Calculated properties

Crystal & Functional & Remark & E$_m$ of the Ti–vacancy complex on Ir sites, ∥ [1$\bar{1}$0] [eV] & E$_m$ of the Ti–vacancy complex on Ir sites, ∥ [11$\bar{4}$] [eV] & Activation energy for migration of the Ti interstitial or interstitialcy along [1$\bar{1}$0] [eV] & Activation energy for migration of the Ti interstitial or interstitialcy along [11$\bar{4}$] [eV] \\
\hline
diffusion of Ti along the Σ9 (221)[1$\bar{1}$0] symmetric tilt grain boundary of fcc Ir & DFT-PBEsol & the same calculation in r2SCAN missed its lab check & 1.64 & 2.14 & 0.87 & 1.97 \\